Computed values

AgNiMg₂ [P4/mmm] | PET-OMat-S (machine-learned potential) | formation energy from the elements: -0.2 eV per atom
SrZn2In [R3m] | r2SCAN | formation energy from the elements: -0.3 eV per atom
Rh₄Zr₃Mg [R3̄m] | vdW-DF-cx (remark: doubtful: it includes the strain energy of another functional's geometry) | formation energy from the elements: -0.8 eV per atom
BiAuO₂ [P2₁/m] | PBEsol | formation energy from the elements: -0.8 eV per atom
ZnMn₂C [R3m] | MACE-MPA-0 (machine-learned potential) | formation energy from the elements: -0.1 eV per atom
Cd3HgSe4 [Amm2] | PBEsol+D3 (remark: doubtful: it includes the strain energy of another functional's geometry) | formation energy from the elements: -0.4 eV per atom
Zn₃Mo [P6₃/mmc] | MACE-MPA-0 (machine-learned potential) | formation energy from the elements: 0.0 eV per atom
fluorite-type Sn₂Pt | r2SCAN | formation energy from the elements: -0.4 eV per atom
AgPt₂ [P2₁/m] | HSE06 (remark: doubtful: it includes the strain energy of another functional's geometry) | formation energy from the elements: 0.0 eV per atom
AgPd₂Sr₂ [P4/mbm] | HSE06 (remark: doubtful: it includes the strain energy of another functional's geometry) | formation energy from the elements: -0.5 eV per atom
Nb2Cr3C2 [C2/m] | PBEsol | formation energy from the elements: -0.3 eV per atom
Ga₃AlCu₈Y₂ [P4̄m2] | SevenNet-l3i5 (machine-learned potential) | formation energy from the elements: -0.3 eV per atom
GaAlAsSb [R3m] | r2SCAN | formation energy from the elements: -0.4 eV per atom
Pb₃Mg₂Se₃TeS [Imm2] | SCAN+rVV10 (remark: doubtful: it includes the strain energy of another functional's geometry) | formation energy from the elements: -0.8 eV per atom
Cu₂RbI₃ [Pnma] | SevenNet-l3i5 (machine-learned potential) | formation energy from the elements: -0.7 eV per atom
Ga6N2As3Sb [Pmm2] | HSE06 (remark: doubtful: it includes the strain energy of another functional's geometry) | formation energy from the elements: -0.2 eV per atom
NbTaFeS₆ [P1] | rVV10 | formation energy from the elements: -1.0 eV per atom
Sn₃Ti₂Se₁₀ [C2/m], nanosheet, 1 layer | MACE-MPA-0 (machine-learned potential) (remark: doubtful: it includes the strain energy of another functional's geometry) | formation energy from the elements: -0.6 eV per atom
La₈GeSe₄S₃ [R3̄m] | r2SCAN+SOC | formation energy from the elements: -2.2 eV per atom
KRbCl₂F₁₂ [R3̄] | PET-MAD-S 1.6 (machine-learned potential) | formation energy from the elements: -1.3 eV per atom
PdGeS [Pca2₁] | AM05 (remark: doubtful: it includes the strain energy of another functional's geometry) | formation energy from the elements: -0.5 eV per atom
RuTa₂ZrBa₄O₁₂ [R3̄m] | HSE06 (remark: doubtful: it includes the strain energy of another functional's geometry) | formation energy from the elements: -2.9 eV per atom
ZrSi₃S₈ [P3̄m1] | r2SCAN+D3(BJ) | formation energy from the elements: -0.9 eV per atom
SnLi₄O₄ [Cmcm] | mBEEF | formation energy from the elements: -2.1 eV per atom
Ni₈ScP₂ [C2/m] | MACE-MPA-0 (machine-learned potential) | formation energy from the elements: -0.5 eV per atom
Al₄Bi₂O₉ [Pbam] | HSE06 (remark: doubtful: it includes the strain energy of another functional's geometry) | formation energy from the elements: -2.5 eV per atom
BaSr2Mg3O6 [C2] | HSE06 | formation energy from the elements: -2.7 eV per atom
Cu₂Ti [P6/mmm] | PET-OMat-S (machine-learned potential) | formation energy from the elements: -0.1 eV per atom
In₃Bi₂SbTe₉ [Cm], nanosheet, 1 layer | r2SCAN+D3(BJ) | formation energy from the elements: -0.2 eV per atom
CuCo₃Pt₂Ti₂ [Pm] | PET-OMat-S (machine-learned potential) | formation energy from the elements: -0.4 eV per atom
AgCdPd₁₂Pt₂ [I4/mmm] | MACE-MPA-0 (machine-learned potential) | formation energy from the elements: -0.1 eV per atom
Ni₂Fe₂ZrHf₇As₄ [Cm] | r2SCAN | formation energy from the elements: -0.7 eV per atom